DFT results

According to dielectric-dependent r2SCAN hybrid on r2SCAN geometries, the 30° Shockley partial dislocation in gallium phosphide (space group F4̄3m) (Burgers vector 1/6⟨112⟩, line along ⟨110⟩, glide plane (111), core structure: glide set, with its core atoms paired along the line, dipole array with cores 19 Å apart) (remark: not checked against measurements) has a line energy (core, elastic and stacking fault parts, mean of the Ga and P cores) of 0.464 eV/Å.
At the dielectric-dependent r2SCAN hybrid on r2SCAN geometries level, the Frank partial of interstitial type in BAs (space group F-43m) (Burgers vector 1/3⟨111⟩, line along ⟨110⟩, fault plane (111), lowest core structure found, dipole array with cores 17 Å apart) (remark: not checked against measurements; the cell has little or no gap, so it may not be converged) shows a line energy (core, elastic and stacking fault parts, mean of the As and B cores) of 1.982 eV/Å.